Within harmonic transition-state theory on optB88-vdW//rev-vdW-DF2, the reaction Si2* → 2 Si* on Ru(0001) (remark: the same calculation in rev-vdW-DF2 missed its lab check on barriers) is found to have a log10 k_b (s⁻¹ per site, unit coverages) at 300 °C of 9.5.
Within harmonic transition-state theory on r2SCAN+rVV10//rev-vdW-DF2, the surface step AlH3(N(CH3)3)* → AlH2(N(CH3)3)* + H* on the Rh(111) surface (remark: the same calculation in rev-vdW-DF2 missed its lab check on barriers; it probably has a faster way to split; the slab's lower magnetic state isn't used) is found to have a log10 k_b (s⁻¹ per site, unit coverages) at 300 °C of 12.4 and a log10 of the reaction probability per incident gas molecule at 300 °C of 0.0.